BEEF-vdW on rev-vdW-DF2 geometries run on bare Al(111), ordered monolayer of the thiol C6H5F9S (R-SH → RS* + ½ H2, R = 1H,1H,2H,2H-perfluorohexyl), 2.9 molecules per nm², 1 per cell (remark: not checked against measurements) finished: WF of the uncoated surface = 4.26 eV
LAK on r2SCAN geometries run on a-In–Ga–Zn–O with cation ratio In:Ga:Zn = 2:1:3, O atom (bonded to 4 Zn; to 1 In and 4 Zn without the defect; 2.83 Å from the defect) at interstitial H (charge -1; as a hydroxyl; nearest metals Ga at 2.3 Å, In at 2.7 Å, Zn at 2.7 Å, In at 2.9 Å and In at 3.0 Å) (remark: such values missed their lab check; a learned potential made the glass; the structure isn't a minimum in HSE06; it may ionize in a larger cell; metals trap two of the electrons, and in HSE06 such forms are almost never as stable as charge +1; the sign means little, as η is near 1) finished: ¹⁷O quadrupole coupling C_Q (eQV_zz/h) = -1.68 MHz
r2SCAN meta-GGA run on interstitial H near the interface of pseudomorphic Al0.25Ga0.75As on GaAs(001), 0.1 Å into the GaAs from interface 1, bonded to 1 As + 1 Ga at charge +1, bonded to 1 Ga at charge -1 (remark: one site in one model; shallow levels aren't counted) finished: q(EF = E_VBM), GaAs = 1 e, stable charge q at the GaAs conduction-band edge Fermi level position = -1 e
HSE06 on r2SCAN+rVV10 geometries run on non-polar orthorhombic (Pbcn) HfO2 with N on 1.56% of the anion sites and H on 1.56% of the anion sites, fully relaxed Hf32O62NH supercell (remark: not checked against measurements) finished: calculated band-gap energy (counting any defect levels) = 5.45 eV
DD-PBE0 on HSE06 geometries run on bixbyite O3Y2, pair made of Ca at the Y position and Ge at the Y position (CaY–GeY), charge +1, spin 1/2, on the Y site with 6 O at a mean 2.28 Å and the Y site with 6 O at a mean 2.28 Å, about C1 symmetry, nucleus: Ge with 4 O at 1.79 to 1.82 Å, part of the defect, 2.93 Å from the atom with the most spin finished: ⁷³Ge quadrupolar coupling constant = 21.7 MHz, spin-up minus spin-down electron count in the atom's Voronoi cell = -0.004 electrons
HISS run on 4H-CSi [P63mc], pair made of P at the C position and a vacant C site (PC–VC), at the h site of C and the k site of C, spin moment 0 μB in charge state +1 and 1 μB in charge state 0 (remark: one charge is never the lowest (negative U); from an extrapolated curve; such barriers missed their lab check, and real ones can be far lower) finished: classical activation energy for electron capture at charge +1, from the CC diagram = 0.12 eV
spin-polarized r2SCAN+rVV10 on geometries relaxed without spin run on (001)-oriented polar orthorhombic Hf0.5Zr0.5O2 (space group Pca2_1) between short-circuited tantalum-terminated TaN(111) electrodes, 8 cation planes thick, ordered alloy, rock-salt TaN strained to fit the film, abrupt single-domain model, polarization counted from cubic fluorite, with 1/2 O added and 1/2 H added for each outermost cation at its top interface, polarized toward the top interface (remark: the same calculation in HSE06 missed its lab check; an electrode reconstructed) finished: n-type Schottky barrier with polarisation pointing away from the interface = 0.97 eV, n-type Schottky barrier with polarisation pointing towards the interface = 1.31 eV, hole SBH at the interface on the tail side of the polarization vector = 3.64 eV, depth of the valence-band maximum below the electrode Fermi level (P toward the interface) = 3.29 eV
RPBE ΔSCF on r2SCAN+rVV10 geometries run on Ru(0001) (clean surface), surface Ru atom (bonded to 9 Ru, and to Cl of the adsorbate; level with the adsorbate-free surface's top heavy atom; one of 2 alike) beside intact adsorbed SiMe2Cl2, coverage 0.99 × 10¹⁴ cm⁻² (remark: its lab check passed, but had no case like this; at best metastable, as a reacted form is lower) finished: Ru 3d5/2 core-level binding energy (CLBE, Fermi-level reference, aligned to one measured peak) = 279.69 eV, ΔBE(Ru 3d5/2) vs. the substrate peak = -0.30 eV